Simulation summary

According to PET-OMAD-S+D3(BJ) (machine-learned potential), LaLiNCl (#160) has a V/N of 19 Å³ per atom.
According to PBEsol+DMFT, ordered Zr0.5Ti0.5PtSi (#115) has a largest long-lived d-shell local moment in the paramagnetic state of 0.051 Bohr magnetons and a largest unscreened (instantaneous) d-shell local moment of 1.566 Bohr magnetons.
According to LDA, LaFI2 (#194) has a V/N of 29 Å³ per atom.
According to r2SCAN, Ga7As5Sb2 (#119) has a reciprocal of the direction-averaged inverse hole effective mass of 0.085 m₀.
At the PBEsol level, Ni3Sn2Pb (R32) shows a N(E) within ~0.4 eV of EF of 0.524 states/eV per atom.
According to HSE06, Au4AgZr (#216) has a formation energy of -0.1 eV atom⁻¹.
At the HSEsol level, Al3CuLu2 (#156) shows a N(E) within ~0.2 eV of EF of 0.310 states/eV per atom.
According to r2SCAN, SnSi3O8 (Pmmm) has a calculated Eg (direct) of 4.035 eV.
At the MS2 level, Pb2SnSSe2 (#164) (remark: doubtful: it includes the strain energy of another functional's geometry) shows a formation energy of -0.5 eV atom⁻¹.
At the EAM (force field) level, Pt5Mg (#65) shows a bulk modulus of 226 GPa.
According to rVV10, SnSi2Ge3 (#8) ((001) plane strained biaxially by +2%, remaining dimensions unchanged) has a calculated energy band gap of 0.0 eV.
At the r2SCAN level, Mg2GeTe4 (#121) shows a reciprocal of the direction-averaged inverse hole effective mass of 0.556 m₀.
At the r2SCAN level, ordered Mo0.5W0.5S3 (#12) shows a formation energy of -0.4 eV atom⁻¹.
According to PBEsol, PdFe4Cr (#216) (remark: doubtful; without LO-TO splitting) has a highest optical phonon frequency at Γ of 374 cm-1.
At the MACE-MPA-0 (machine-learned potential) level, Al6Ga3ZrHf2 (#69) shows a modulus of rigidity (Hill average) of 79.78 GPa, a Young's modulus E in the Hill approximation of 190.7 GPa, an ω_max(Γ) of the simulation cell of 287.1 cm-1, a HfGaAl2–ZrGaAl2 mixing energy (I4/mmm endmembers as reference) of -2.229 meV/atom, a Voigt-Reuss-Hill Poisson ratio ν_VRH of 0.195 and a longitudinal sound speed in the polycrystalline material of 5.613 km/s.
According to HSE06, PtSiP2 (#115) has a calculated energy band gap of 0.0 eV.
According to PET-MAD-S 1.6 (machine-learned potential), Pd3GeSi2 (P4/mmm) has a formation energy of -0.2 eV atom⁻¹.
According to HSE06, InAl2NAs2 (Cm) (at 12 GPa) has a V/N of 17 Å³ per atom.
According to PET-MAD-S 1.6 (machine-learned potential), Al2MgSi2 (#164) has a formation energy of 0.0 eV atom⁻¹.
At the HSE06 level, Ga2AlMo3Sb3 (#42) (-1.6% (100) biaxial strain) shows a calculated energy band gap of 0.0 eV.
At the HSE06 level, SnRu2Ba (#166) (remark: without LO-TO splitting) shows a highest optical phonon frequency at Γ of 243 cm-1.
At the LDA level, ordered GeS0.4Te0.6 (#8) shows a V/N of 23 Å³ per atom.
At the r²SCAN+rVV10 level, VSe2 (P63/mmc) (on the lattice of VS2) shows a net magnetic moment μ of 0.3 μ_B/atom.
At the HSE06 level, Mg2Ca2AsSe2Cl (#44) shows a calculated energy band gap of 2.4 eV.